First-principles data

According to GGA-PBEsol, Sn₂NiAg in P3̄m1, #164 has a volume per atom of 19.5 Å3/atom.

At the HSE06@PBE level, a sheet of WMoS2Se2 shows an ionisation energy of 5.62 eV.

According to PBE+D3(BJ), WS₂ in P6₃/mmc, #194 has a calculated smallest direct gap of 1.833 eV. In the lab, WS2 (P63/mmc) shows a smallest direct gap of 1.98 eV (300 K, A exciton transition energy, exciton binding not added).

At the GGA-PBE level, CoMnB₂ in Pmn2₁, #31 (-1.2% axial strain in the [001] direction) shows an a of 3.030 Å, a b of 5.332 Å, a c-axis length of 3.964 Å, a density ρ of 7.028 g/cm3, an average distance from each atom to its closest neighbor of 1.964 Å and a shortest B–neighbor distance in the first coordination shell of 1.821 Å.

At the GGA-PBEsol level, TlAg₂Li in I4/mmm, #139 (lattice fixed to that of LiPd₂Tl) shows a calculated band gap of 0.00 eV.

At the rev-vdW-DF2 level, CdGeSb₂Se₅ in P3m1, #156 shows an a of 4.060 Å, a c-axis length of 15.94 Å, a density ρ of 6.009 g/cm3, an average distance from each atom to its closest neighbor of 2.819 Å, a shortest Cd–neighbor distance in the first coordination shell of 2.833 Å and a largest Cd–ligand distance in the first coordination shell of 2.848 Å.

According to GGA-PBEsol, Cr4C3N in Pm-3m (remark: not the ground state) has an elastic stiffness c44 of 94.65 GPa and a maximum site-projected spin moment of 1.271 μ_B.

According to LDA, a 2D slab of SnPbI₆ (biaxial strain ε_∥ = +4.8%) has an ionisation energy of 6.57 eV.

At the GGA-PBEsol level, Cd₆HfCa in P4/mmm, #123 (-1.6% axial strain in the [100] direction) shows a density of electronic states g(E) within roughly 0.2 eV on either side of the Fermi level of 0.572 states/eV per atom, an elastic strain energy of 2.067 meV atom⁻¹ and a σ (uniaxial, tension positive) of -1.687 GPa.

According to r²SCAN, InAl₃YN₅ in Imm2, #44 has a hole effective mass (harmonic mean over directions) of 0.492 mₑ.

At the SevenNet-l3i5 (machine-learned potential) level, Sr5Cd4Al in P4/mmm shows a lowest optical-branch frequency at the BZ center (negative for an imaginary mode) of 28.86 cm^-1.

At the GGA-PBEsol level, TiO2 in P3121 shows an average high-frequency dielectric constant of 3.664, a zero-frequency electronic refractive index (directional average) of 1.914 and a signed birefringence (n_ε − n_ω) of 0.036. When TiO2 (phase not stated) is measured, the refractive index is 2.9 (at 488 nm, 298 K). When TiO2 (rutile, P42/mnm) is measured, the electronic permittivity is 7 (single crystal, direction not clearly stated) and the size of the birefringence is 0.28 (single crystal, synthetic).